r2SCAN gives MgTi5Ga3 (P63/mcm) a magnesium electric field gradient (Vzz) of -0.41 ×10²¹ V/m², a quadrupole asymmetry parameter for magnesium of 0.00, a magnitude of e²qQ/h at the Mg site of 1.99 MHz, a highest ν_NQR(Mg) of 0.597 MHz, a gallium electric field gradient (Vzz) of -3.16 ×10²¹ V/m² and a quadrupole asymmetry parameter for gallium of 0.12. r2SCAN gives tetragonal HfMn4Ni15 (P4/mmm) a hafnium electric field gradient (Vzz) of -0.08 ×10²¹ V/m², a quadrupole asymmetry parameter for hafnium of 0.00, a magnitude of e²qQ/h at the Hf site of 6.31 MHz and a highest ν_NQR(Hf) of 1.35 MHz. r2SCAN+U predicts that tetragonal NaPuWO4(SeO4) (I-4) has a sodium electric field gradient (Vzz) of -0.041 ×10²¹ V/m², a quadrupole asymmetry parameter for sodium of 0.18, a magnitude of e²qQ/h at the Na site of 0.104 MHz, a highest ν_NQR(Na) of 0.052 MHz, a tungsten electric field gradient (Vzz) of 12.3 ×10²¹ V/m² and a quadrupole asymmetry parameter for tungsten of 0.13. r2SCAN predicts that cubic La4RhGa12 (Im-3m) has a lanthanum electric field gradient (Vzz) of 5.61 ×10²¹ V/m², a quadrupole asymmetry parameter for lanthanum of 0.00, a magnitude of e²qQ/h at the La site of 27.9 MHz, a highest ν_NQR(La) of 5.98 MHz and a rhodium electric field gradient (Vzz) of 0.00 ×10²¹ V/m². r2SCAN gives rhombohedral Mg2Pd3Si (R-3m) a magnesium electric field gradient (Vzz) of -0.77 ×10²¹ V/m², a quadrupole asymmetry parameter for magnesium of 0.00, a magnitude of e²qQ/h at the Mg site of 3.73 MHz, a highest ν_NQR(Mg) of 1.12 MHz, a palladium electric field gradient (Vzz) of -10.9 ×10²¹ V/m² and a quadrupole asymmetry parameter for palladium of 0.83. r2SCAN+rVV10 predicts that triclinic C19H12F5NO2S (P-1) has a nitrogen electric field gradient (Vzz) of -9.82 ×10²¹ V/m², a quadrupole asymmetry parameter for nitrogen of 0.35, a magnitude of e²qQ/h at the N site of 4.85 MHz, a highest ν_NQR(N) of 4.06 MHz, a sulfur electric field gradient (Vzz) of 5.12 ×10²¹ V/m² and a quadrupole asymmetry parameter for sulfur of 0.25. r2SCAN gives orthorhombic Ti4CoNi3 (Pmma) a cobalt electric field gradient (Vzz) of -1.20 ×10²¹ V/m², a quadrupole asymmetry parameter for cobalt of 0.32, a magnitude of e²qQ/h at the Co site of 12.2 MHz and a highest ν_NQR(Co) of 2.59 MHz. r2SCAN gives monoclinic ordered Na1.5Li0.5CeS3 (C2/m) a lithium electric field gradient (Vzz) of 0.026 ×10²¹ V/m², a quadrupole asymmetry parameter for lithium of 0.01, a magnitude of e²qQ/h at the Li site of 0.025 MHz, a highest ν_NQR(Li) of 0.012 MHz, a cerium electric field gradient (Vzz) of 5.21 ×10²¹ V/m² and a quadrupole asymmetry parameter for cerium of 0.10.